PBEsol gives CuAu-ordered AlGaN₂ (remark: doubtful: two programs disagree under PBEsol) a κ_ph ∥ c at 300 K of 110.4 W/(m·K).
PBEsol predicts that Mg₂Zn₃S₄Te (R3m, No. 160) (remark: doubtful) has a κ_ph ∥ c at 300 K of 1.971 W/(m·K).